First-principles data

DFT (r2SCAN) predicts that Pd3Ir2 (R-3m) has a shear modulus μ of 100 GPa and a Young's modulus of 264 GPa. r²SCAN+rVV10 predicts that BaCa2As2O8 (R-3) has a magnetic moment of 0.00 Bohr magnetons per atom.